First-principles data

| Crystal | Symmetry | Functional | Result |
|---|---|---|---|
| cubic Cu13TiSb3S16 | No. 218 | DFT-r2SCAN | electron density of states mass 0.077 m_e; effective density of conduction states at 300 K 5.4e+17 per cm³; distance to the next conduction band 0.23 eV; hole mass 0.83 m_e; hole density of states mass 4.0 m_e; effective density of valence states at 300 K 2e+20 per cm³ |
| triclinic RbAg2MnCl6 | No. 2 | r²SCAN+U+rVV10 | electron density of states mass 15 m_e; effective density of conduction states at 300 K 1.4e+21 per cm³; distance to the next conduction band of its spin 3.62 eV; hole mass 5.6 m_e; hole density of states mass 6.8 m_e; effective density of valence states at 300 K 4.5e+20 per cm³ |